1. CoCN2 [P63/mmc], -3% biaxial strain in the (0001) plane: PET-OMAD-S (machine-learned potential) minimum optical phonon frequency ω_min at the Γ point (imaginary modes negative) 100.2 cm-1